DFT results

crystal & symmetry & method & incompressibility [GPa] & lab value \\
\hline
titanium dioxide & I$\bar{4}$2d & r²SCAN & 110 & TiO2 (rutile, P42/mnm): bulk modulus = 216 GPa \\